First-principles data

compound & symmetry & case & theory & remark & result \\
\hline
GaPbTi2Zr2 & I4mm, tetragonal & - & r2SCAN meta-GGA & - & D(E) averaged from about 0.2 eV below to about 0.2 eV above EF 0.669 states/eV per atom; spin polarisation near the Fermi level 2.21 %; largest local magnetic moment (spin contribution) 0.918 Bohr magnetons \\
CuAgHgI4 & I-4 & - & SevenNet-l3i5 (machine-learned potential) & - & mean atomic volume 37.8 Å³/atom \\
Ti3WNi2 & P4/mmm & on the lattice of Ti3WIr2 & WC & - & D(E) averaged from about 0.2 eV below to about 0.2 eV above EF 1.214 states/eV per atom \\
Ni2Al3 & Immm, orthorhombic & -1% biaxial strain in the (100) plane & r2SCAN meta-GGA & without LO-TO splitting & highest-frequency Γ mode without LO–TO splitting 390 cm^-1 \\
Rb3FrI4 & Cmmm, orthorhombic & - & r2SCAN+D3(BJ)-ATM & without LO-TO splitting & highest-frequency Γ mode without LO–TO splitting 85 cm^-1 \\
Ta2SrO6 & C2/m, monoclinic & - & DFT (PBEsol) & without LO-TO splitting & highest-frequency Γ mode without LO–TO splitting 843 cm^-1 \\
PtIr & P4/mmm, tetragonal & - & optB86b-vdW & - & ρλ figure of merit for c-axis transport 3.578 10⁻¹⁶ Ω m² \\
CuAu-ordered Ga2AsP & - & - & r2SCAN meta-GGA & - & maximum zone-centre phonon frequency ω_max of the modelled cell 350.1 cm^-1; formation energy referenced to the F-43m phases of GaP and GaAs 8.070 meV atom⁻¹ \\
CsBaCl3 & P4/mbm & - & DFT (PBEsol) & - & volumetric mass density 3.242 g cm⁻³; average nearest-neighbor distance ⟨dNN⟩ 3.101 Å; unit-cell edge length a 8.032 Å; length of lattice vector c 5.980 Å; mean bond length between the Ba site and its 6 nearest neighbours 2.994 Å \\
Ge3Si7 & R3m, rhombohedral & +1.5% biaxial strain in the (0001) plane, other dimensions held & HSE06 hybrid DFT & - & average nearest-neighbor distance ⟨dNN⟩ 2.384 Å; min. Si–1NN distance 2.357 Å; maximum distance from Si to its first-shell neighbors 2.419 Å \\
Cr2TaN & Cmmm, orthorhombic & - & DFT-LDA & - & D(E) averaged from about 0.2 eV below to about 0.2 eV above EF 0.744 states/eV per atom; average electron speed at the Fermi level 3.017 10⁵ m/s \\
Zr2SSe2Te & P3m1, trigonal & - & r2SCAN+rVV10 & - & D(E) averaged from about 0.2 eV below to about 0.2 eV above EF 0.147 states/eV per atom \\